When a neutral Te monovacancy (VTe) (site 1 of 3) in ordered ZnS0.125Se0.125Te0.75 (No. 25) (32-site supercell) is calculated with vdW-DF3-opt1, the calculated maximum bandgap in the neighbourhood of the Fermi energy is 1.108 eV and the calculated ε(lowest unoccupied) − ε(highest occupied) is 1.108 eV.
When Si replacing N (SiN) in cuprous nitrate (No. 167) (substituted fraction x = 1/8) is calculated with HSE06, the calculated maximum bandgap in the neighbourhood of the Fermi energy is 0.532 eV, the calculated ε(lowest unoccupied) − ε(highest occupied) is 0.000 eV, the total spin magnetic moment of the cell is 1 μ_B and the largest local magnetic moment (spin contribution) is 0.192 μ_B.
We ran PBEsol on Pb replacing Fe (PbFe) in potassium monoferrite (No. 122) (substituted fraction x = 1/8) (remark: doubtful) and found that its calculated maximum bandgap in the neighbourhood of the Fermi energy is 0.502 eV.
We ran PBEsol on RaSb2O6 (No. 162) and found that its calculated maximum bandgap in the neighbourhood of the Fermi energy is 2.868 eV and its calculated ε(lowest unoccupied) − ε(highest occupied) is 2.868 eV.
When undoped AgAlS2 (chalcopyrite, I-42d) is measured, the band gap is 3.13 eV. We ran HSE06 on Ca replacing Ag (CaAg) in silver thioaluminate (No. 156) (11.1% Ca substitution) and found that its calculated maximum bandgap in the neighbourhood of the Fermi energy is 2.243 eV and its calculated ε(lowest unoccupied) − ε(highest occupied) is 0.000 eV.
We ran HSE06 on Te substituting for S in Cd2Hg2SSe3 (Pm) (1 in 4) and found that its calculated maximum bandgap in the neighbourhood of the Fermi energy is 0.619 eV and its calculated ε(lowest unoccupied) − ε(highest occupied) is 0.619 eV.
When ordered Sn0.25Ge0.75Se0.75Te0.25 (No. 6) is calculated with rev-vdW-DF2, the calculated maximum bandgap in the neighbourhood of the Fermi energy is 0.504 eV and the calculated ε(lowest unoccupied) − ε(highest occupied) is 0.504 eV.
We ran HSE06 on Zn replacing Ga (ZnGa) (site 4 of 4) in ordered Sc0.125Ga0.5Al0.375N (No. 8) (substituted fraction x = 1/8) (remark: doubtful) and found that its calculated maximum bandgap in the neighbourhood of the Fermi energy is 3.065 eV, its total spin magnetic moment of the cell is 0.500 μ_B and its largest local magnetic moment (spin contribution) is 0.159 μ_B.
We ran TM on Mg2NbIr (F-43m) and found that its calculated maximum bandgap in the neighbourhood of the Fermi energy is 0.507 eV and its calculated ε(lowest unoccupied) − ε(highest occupied) is 0.507 eV.
When AlB2As3 (No. 119) is calculated with r²SCAN, the calculated maximum bandgap in the neighbourhood of the Fermi energy is 0.897 eV and the calculated ε(lowest unoccupied) − ε(highest occupied) is 0.897 eV.
We ran PBE0 on a neutral Li interstitial in ScCr2AlO6 (R3) (40-atom cell) (remark: doubtful) and found that its calculated maximum bandgap in the neighbourhood of the Fermi energy is 1.750 eV.
We ran M08-HX on O replacing N (ON) (next to 2 Fe) in Ac2FeN3 (No. 71) (substituted fraction x = 1/18) and found that its calculated maximum bandgap in the neighbourhood of the Fermi energy is 2.034 eV and its calculated ε(lowest unoccupied) − ε(highest occupied) is 0.000 eV.
When HfFeZn4 (No. 216) is calculated with PBEsol, the calculated maximum bandgap in the neighbourhood of the Fermi energy is 0.583 eV and the calculated ε(lowest unoccupied) − ε(highest occupied) is 0.583 eV.
When a neutral Si vacancy (site 2 of 2) in SnGeSi2O8 (P2) (24-atom cell) is calculated with r²SCAN, the calculated maximum bandgap in the neighbourhood of the Fermi energy is 2.668 eV and the calculated ε(lowest unoccupied) − ε(highest occupied) is 0.627 eV.
When HfSn2GeO8 (No. 115) is calculated with DD-PBE0, the calculated maximum bandgap in the neighbourhood of the Fermi energy is 3.985 eV and the calculated ε(lowest unoccupied) − ε(highest occupied) is 3.985 eV.
When BaCaCdSb2 (No. 36) is calculated with HSE06, the calculated maximum bandgap in the neighbourhood of the Fermi energy is 0.791 eV and the calculated ε(lowest unoccupied) − ε(highest occupied) is 0.791 eV.
When Pb replacing Na (PbNa) (8-fold site) in Na2PtSe2 (No. 36) (substituted fraction x = 1/12) is calculated with HSE06, the calculated maximum bandgap in the neighbourhood of the Fermi energy is 1.690 eV and the calculated ε(lowest unoccupied) − ε(highest occupied) is 0.000 eV.
When undoped HfS3 (ZrSe3 type, P21/m) is measured, the optical gap is 2.8 eV (optical absorption). When Mo replacing Hf (MoHf) in hafnium trisulphide (No. 11) (substituted fraction x = 1/8) is calculated with r2SCAN+rVV10, the calculated maximum bandgap in the neighbourhood of the Fermi energy is 0.643 eV and the calculated ε(lowest unoccupied) − ε(highest occupied) is 0.643 eV.
We ran HISS on I replacing Br (IBr) (site 2 of 2) in Tl2InBiBr6 (No. 146) (substituted fraction x = 1/18) and found that its calculated maximum bandgap in the neighbourhood of the Fermi energy is 2.216 eV and its calculated ε(lowest unoccupied) − ε(highest occupied) is 2.216 eV.
Measurements on undoped Tl4SiS4 (phase not stated) find a band gap of 2.2 eV. We ran HSEsol on Cd replacing Tl (CdTl) (site 1 of 4) in Tl4SiS4 (No. 9) (6.25% Cd substitution) and found that its calculated maximum bandgap in the neighbourhood of the Fermi energy is 1.042 eV, its calculated ε(lowest unoccupied) − ε(highest occupied) is 0.532 eV, its total spin magnetic moment of the cell is 1 μ_B and its largest local magnetic moment (spin contribution) is 0.155 μ_B.
Measurements on ZnTe (F-43m) find a band gap of 2.25 eV (cubic, 300 K). We ran mBJ on ZnTe (F-43m) and found that its calculated maximum bandgap in the neighbourhood of the Fermi energy is 2.432 eV and its calculated ε(lowest unoccupied) − ε(highest occupied) is 2.432 eV.
We ran DD-r2SCANH on LiSrBi (Pnma) and found that its calculated maximum bandgap in the neighbourhood of the Fermi energy is 1.356 eV and its calculated ε(lowest unoccupied) − ε(highest occupied) is 1.356 eV.
We ran HSE06+D3(BJ) on Al replacing In (AlIn) in InSiTe3 (No. 162) (substituted fraction x = 1/6) and found that its calculated maximum bandgap in the neighbourhood of the Fermi energy is 1.008 eV and its calculated ε(lowest unoccupied) − ε(highest occupied) is 1.008 eV.
When LuSBr (No. 59) is calculated with HSE06+D3(BJ), the calculated maximum bandgap in the neighbourhood of the Fermi energy is 3.819 eV and the calculated ε(lowest unoccupied) − ε(highest occupied) is 3.819 eV.
When a neutral Mg monovacancy (VMg) in RbKMgH4 (No. 107) (63-site supercell) is calculated with HSE06, the calculated maximum bandgap in the neighbourhood of the Fermi energy is 3.924 eV, the total spin magnetic moment of the cell is 2 μ_B and the largest local magnetic moment (spin contribution) is 0.333 μ_B.
When a neutral In interstitial (In(i)) in In3Ga4P6As (No. 8) (28-site supercell) is calculated with HSE06, the calculated maximum bandgap in the neighbourhood of the Fermi energy is 1.161 eV and the calculated ε(lowest unoccupied) − ε(highest occupied) is 0.000 eV.
We ran HSE06 on ordered Cd0.75Hg0.25Se0.5Te0.5 (No. 35) and found that its calculated maximum bandgap in the neighbourhood of the Fermi energy is 0.897 eV and its calculated ε(lowest unoccupied) − ε(highest occupied) is 0.897 eV.
Experimentally, HgSe (F-43m) has a band gap of 0.0 eV (zero-gap material). We ran r2SCAN+SOC on cinnabar-type mercury(II) selenide and found that its calculated maximum bandgap in the neighbourhood of the Fermi energy is 1.327 eV and its calculated ε(lowest unoccupied) − ε(highest occupied) is 1.327 eV.
We ran HSEsol on Br replacing Cl (BrCl) in a sheet of LiO2Cl (substituted fraction x = 1/8) and found that its calculated maximum bandgap in the neighbourhood of the Fermi energy is 4.809 eV and its calculated ε(lowest unoccupied) − ε(highest occupied) is 4.809 eV.
When a neutral Te monovacancy (VTe) (site 3 of 6) in ordered Sn0.125Ge0.875Te (No. 6) (32-site supercell) is calculated with LDA, the calculated maximum bandgap in the neighbourhood of the Fermi energy is 0.281 eV and the calculated ε(lowest unoccupied) − ε(highest occupied) is 0.000 eV.
When As substituting for N (3-fold site) in HgCN2 (P21/c) (1 in 16) is calculated with r2SCAN+rVV10 (remark: doubtful: the cell isn't fully relaxed), the calculated maximum bandgap in the neighbourhood of the Fermi energy is 2.056 eV and the calculated ε(lowest unoccupied) − ε(highest occupied) is 2.056 eV.
We ran HSE06 on Zn6S2SeTe3 (No. 8) and found that its calculated maximum bandgap in the neighbourhood of the Fermi energy is 1.597 eV and its calculated ε(lowest unoccupied) − ε(highest occupied) is 1.597 eV.